First-principles data

We ran DFT-HSE06 on ordered Rb$_{0.5}$Cs$_{0.5}$Au$_2$As$_{0.75}$P$_{0.25}$ [C222] (remark: doubtful: it includes the strain energy of another functional's geometry) and found that its mixing energy relative to RbCsAu$_4$P$_2$ and RbCsAu$_4$As$_2$ in the I$\bar{4}$m2 structure is 0.676 meV atom⁻¹.